Computed values

Task: estimate the r2SCAN result for a Zn atom (bonded to 3 O and 1 H; to 4 O without the defect; 1.67 Å from the defect) at an O vacancy with one H 2.3 Å away (charge -1; as H on metal; the missing O was bonded to 1 In and 4 Zn; the metals nearest to the vacant site are Zn at 1.5 Å, Zn at 1.7 Å, Zn at 2.0 Å, Zn at 2.4 Å and In at 2.4 Å) in amorphous In-Zn-O with In:Zn = 1:5 (remark: such values missed their lab check; a learned potential made the glass; it may ionize in a larger cell; metals trap two of the electrons, and in HSE06 such forms are almost never as stable as charge +1).
Answer: ⁶⁷Zn C_Q 20.1 MHz and EFG asymmetry parameter η 0.78